Calculated properties

compound	space group	case	theory	remark	result
clean TiN(100)	-	reaction [C4H4N]* + Ru(tmm)(CO)3 → [C4H4N]Ru(tmm)(CO)2* + CO (Ru(tmm)(CO)3 = tricarbonyl(trimethylenemethane)ruthenium) at a full inhibitor layer of pyrrole (bound by pyrrole → C4H4N* + ½ H2; 3.9 per nm²), less one molecule per cell,, 1.78 nm² supercell	r2SCAN+rVV10	an unconfirmed saddle	Bader charge of the reacting N atom at the transition state -1.29 e; Bader charge of the reacting Ru atom at the transition state 0.82 e; Bader charge of the reacting C atom at the transition state 0.75 e
alpha-quartz SiO2	No. 154	P interstitial defect	DFT (r2SCAN)	the spin is unsure; a lower state may be missing; this charge state isn't settled	local moment on the P atom (charge +2, in its PAW sphere) 0.40 μB; local moment on the P atom (charge 0, in its PAW sphere) 0.36 μB
amorphous Si3N4 with 4.3 NH2 and 4.3 NH per nm²	-	SiH3(NSi2H6) adsorbed, 1.16 nm² cell	r2SCAN+rVV10	one patch of a glass that a learned potential made; the slab has a lower form	shortest distance from the molecule's Si to the surface's N 2.56 Å; elongation of the molecule's most stretched Si-N bond on adsorption 3 %; net Bader charge of the adsorbed molecule -0.05 e
zinc-blende-type Al0.83Sc0.17N alloyed with La at a cation fraction of 8.33%	-	unstressed, disorder represented by a single Al36Sc8La4N48 quasirandom cell	HSE06 on r2SCAN+rVV10 geometries	this method missed its lab check	calculated band gap (counting any defect levels) 3.69 eV
near-interface N_O after H addition in a stack of amorphous Al2O3 on (001)-oriented bixbyite In2O3	-	0.1 Å deep in bixbyite-phase In2O3, relative to interface 1	HISS	one site in one model; includes a wider rearrangement of the stack; not checked against measurements	binding energy (positive if bound) relative to a free H atom (Fermi level at mid-gap of bixbyite In2O3) 4.15 eV
Sc_i in amorphous Si3N4	-	mean over the most stable site of each cell	r2SCAN+rVV10 on r2SCAN geometries	not checked against measurements; a learned potential made the glass; the guest binds to a flaw of the glass in some cells	transition level above valence band (+3/+1) 0.91 eV
aqueous reaction H2O + H10OSi5 (SMILES O[SiH]1[SiH2][SiH2][SiH2][SiH2]1) → SiH(OH)2(SiH2SiH2SiH2SiH3)	-	purely implicit solvation in pure water, undissociated molecules at 1 M	ωB97M-V/SMD//B3LYP-D4	checked against only a few measurements	Gibbs energy of reaction at 25 °C -90.4 kJ/mol; electronic energy of reaction -114.3 kJ/mol
a-In–Ga–Zn–O with cation ratio In:Ga:Zn = 1:3:6	-	O atom (bonded to 2 In and 1 Zn; to 1 In and 2 Zn without the defect; 1.62 Å from the defect) at interstitial H (charge -1; as a hydroxyl; nearest metals Zn at 2.4 Å, Zn at 2.7 Å, In at 2.7 Å, In at 2.7 Å and In at 2.8 Å)	DFT (r2SCAN)	not checked against measurements; a learned potential made the glass; metals trap two of the electrons, and in HSE06 such forms are almost never as stable as charge +1; includes a lasting rearrangement of the glass; without the cell's charged background, about 0.2 eV higher per unit of positive charge; with the core hole its sign may differ	initial-state O 1s binding-energy shift (relative to its element's mean in the defect-free film) -0.07 eV; initial-state O 1s binding-energy shift (relative to the same atom without the defect) 0.49 eV
gas-phase dissociative ionization e⁻ + Ti(OiPr) → Ti⁺ + OiPr + 2 e⁻	-	-	CCSD(T)//ωB97X-D3(BJ)	not checked against measurements; a ground state's spin is unsure	thermochemical threshold energy at 0 K 11.09 eV
outward transport of sulfur atoms at the RuAl (100) facet terminated by aluminum	-	1.4 S atoms/nm², from the most stable subsurface site within 2.15 Å of the surface to the most stable surface site	RPBE + harmonic transition-state theory on rescaled rev-vdW-DF2 geometries and vibrations	not checked against measurements; a host atom moved far off its site; metastable, as a structure with a displaced host atom lies over 1 eV lower; the saddle leads to a state with a displaced host atom	log10 of the rate constant in s⁻¹ (200 °C) 6.3; log10 of the rate constant in s⁻¹ (300 °C) 7.4; log10 of the rate constant in s⁻¹ (400 °C) 8.2
amorphous InGaZnO4 of low density (4.75 g/cm³)	-	O atom (bonded to 2 In and 1 Zn; 3.10 Å from the defect) at an O vacancy holding two H (charge +2; as one H on metal and a hydroxyl; the missing O was bonded to 2 In and 1 Ga; nearest metals Ga at 1.7 Å, In at 2.0 Å, In at 2.4 Å, Ga at 3.3 Å and Zn at 3.8 Å)	DFT (r2SCAN)	not checked against measurements; a learned potential made the glass; without the cell's charged background, about 0.2 eV higher per unit of positive charge; with the core hole its sign may differ	initial-state O 1s binding-energy shift (relative to its element's mean in the defect-free film) 0.58 eV; initial-state O 1s binding-energy shift (relative to the same atom without the defect) 0.25 eV
perovskite SrTiO3 with 1 La for Sr and 1 Al for Ti in 4 formula units	-	lowest arrangement found, (001) film at +2% biaxial strain, space group P1, pseudocubic axes a ≤ b, single domain at 0 K and fixed strain	DFT (PBEsol)	the same calculation in r2SCAN+rVV10 missed its lab check; functionals disagree on how polar it is; for one orientation of the dopants; the cell is polar, so this may be a frozen ferroelectric's response; omits the quantum motion that keeps real SrTiO3 non-polar	permittivity between fields of ±1 MV/cm (normal to the film) 55.2; polarization induced by 1 MV/cm (normal to the film, in the stiffer sense) 4.73 μC/cm²; energy density stored at 1 MV/cm (normal to the film, in the stiffer sense) 2.35 J/cm³
SiC	No. 186	intrinsic I2 fault on the (0001) plane	PBEsol on r2SCAN geometries	-	step in an electron's potential energy across the fault (going towards the cation face) -0.250 eV
an isolated pair of neutral O atoms	-	lowest electronic state found, spin-unrestricted	scalar-relativistic r2SCAN	-	net number of unpaired spins (0.35 Å apart) 2; net number of unpaired spins (0.4 Å apart) 2; net number of unpaired spins (0.45 Å apart) 2; net number of unpaired spins (0.5 Å apart) 2; net number of unpaired spins (0.6 Å apart) 2; net number of unpaired spins (0.8 Å apart) 2
reaction of the OH⁻ anion with Sc(OH)F(H2O)–OSc(OH)2(H2O) (model compound for Sc2O3) that cleaves the Sc–O linkage in water	-	reactants plus 3 explicit H2O, etchant conc. 1 M, hydrolysis route	PBE0-D3(BJ)/SMD//B3LYP-D4	this method missed its lab check; the change with temperature is unreliable; the metal has fewer neighbors than in many solids, so may react far more easily than its film; the metal may hold too few waters; ωB97M-V's barriers on metals are below measured ones; forms with a further bridge, which can be much lower, were left out	log10 of the Eyring rate per bond in s⁻¹ (80 °C, 1 mol/L of etchant) 7.1
SrTiO3 in its perovskite form	-	(001) film clamped to the lattice of LaNiO3, space group I4cm, pseudocubic axes a ≤ b, single domain at 0 K and fixed strain	DFT-LDA	the same calculation in r2SCAN+rVV10 missed its lab check; seems to include a switch that may be irreversible; the cell is polar, so this may be a frozen ferroelectric's response; omits the quantum motion that keeps real SrTiO3 non-polar	permittivity between fields of ±1 MV/cm (normal to the film) 295; polarization induced by 1 MV/cm (normal to the film, in the stiffer sense) 4.71 μC/cm²; energy density stored at 1 MV/cm (normal to the film, in the stiffer sense) 2.23 J/cm³